DFT results

formula, space group, functional, result
Mo4ReS6Te4, R3m, r²SCAN+D3(BJ), E_f -0.58 eV/atom
VRu3, Pm-3m, DFT-PBEsol, electronic density of states near the Fermi level (within about 0.2 eV) 1.165 states/eV per atom; Fermi-surface average of v_F 4.444 10⁵ m/s; VRH shear modulus G 152.3 GPa; polycrystalline Young's modulus (Hill) 391.9 GPa; single-crystal elastic constant C11 441.3 GPa; single-crystal elastic constant C12 239.0 GPa